gaseous ZrMeCl3, name: trichloro(methyl)zirconium by ωB97M-V//ωB97X-D3(BJ) => C(2p) character of the hole left by vertical ionisation 66 %, Zr(4d) character of the hole left by vertical ionisation 18 %, H(1s) character of the hole left by vertical ionisation 4 %, r.m.s. radius of the orbital that loses an electron on vertical ionisation 1.4 Å
NiAl(110) with 4.3 Cl per nm² on its terrace, etch step *NiCl + *Cl → NiCl2(g) (the Ni is an adatom, and takes Cl from the terrace), 0.92 nm² cell by r2SCAN+rVV10 (remark: the open-shell product is less sure) => ΔE_ZPE for the reaction to the separated products -0.03 eV